Crystal & Symmetry & System & Theory & Remark & Result \\
\hline
low quartz (SiO$_2$) & - & B-B pair ($\mathrm{B_{Si}}$–$\mathrm{B_{Si}}$) & HSE06 & - & transition level above valence band (-1/-2) 3.93 eV; transition level below conduction band (-1/-2) 3.85 eV \\
BiSc(BO3)2 & R-3 & B vacancy & r2SCAN with HSE06 band edges & further charges may be stable & transition level above valence band (+2/+1) 0.87 eV; transition level below conduction band (+2/+1) 4.26 eV; transition level above valence band (+1/-3) 1.55 eV; transition level below conduction band (+1/-3) 3.58 eV \\
wurtzite GaN & - & Al-Be pair ($\mathrm{Al_{Ga}}$–$\mathrm{Be_{i}}$) & r²SCAN & at or just beyond a band edge in HSE06 & transition level above valence band (+2/+1) 2.60 eV \\
zinc blende GaP & F$\bar{4}$3m & Mg-H pair ($\mathrm{Mg_{Ga}}$–$\mathrm{H_{i}}$) & r²SCAN & - & transition level above valence band (0/-2) 1.48 eV \\